DFT results

When the Pd6Ag5Bi(010) surface (#65) (d_slab = 18.7 Å) is calculated with r2SCAN+rVV10, the γ_surf is 1.59 J m⁻².

When the LaCoNiP2(100) surface (#119) (d_slab = 7.6 Å) is calculated with DFT (PBEsol), the γ_surf is 1.27 J m⁻².

We ran PET-OMat-S (machine-learned potential) on the Bi2Se3(100) surface (#11) (d_slab = 7.2 Å) and found that its γ_surf is 0.07 J m⁻².

When the RbCl2F(110) surface (#123) (d_slab = 16.8 Å) is calculated with HSE06 hybrid DFT, the γ_surf is 0.09 J m⁻².

We ran optB86b-vdW on the Ge2SnTe4(110) surface (#12) (d_slab = 15.5 Å) (remark: doubtful: it includes the strain energy of another functional's geometry) and found that its γ_surf is 0.37 J m⁻².

When the Rb2NiH4(100) surface (#139) (d_slab = 14.6 Å) is calculated with DFT-LDA (remark: doubtful: it includes the strain energy of another functional's geometry), the γ_surf is 0.27 J m⁻².

We ran r2SCAN+SOC on the RhAl8(100) surface (#139) (d_slab = 4.2 Å) and found that its γ_surf is 1.17 J m⁻².

We ran DFT (PBEsol) on the (110) surface of MgLaSi2 (I41/amd) (6.0 Å film) and found that its γ_surf is 1.13 J m⁻².

When the ScHf5C6(010) surface (#12) (d_slab = 14.7 Å) is calculated with r2SCAN+SOC (remark: doubtful: it includes the strain energy of another functional's geometry), the γ_surf is 3.70 J m⁻².

We ran MACE-MPA-0 (machine-learned potential) on the (101) surface of Ir2Rh (P4/mmm) (10.5 Å film) and found that its γ_surf is 2.76 J m⁻².

When the BiGaSe3(001) surface (#11) (d_slab = 20.0 Å) is calculated with DFT-LDA (remark: doubtful: it includes the strain energy of another functional's geometry), the γ_surf is 0.51 J m⁻².

When the AlNbC2(10-10) surface (#166) (d_slab = 9.0 Å) is calculated with mBEEF (remark: doubtful: it includes the strain energy of another functional's geometry), the γ_surf is 2.90 J m⁻².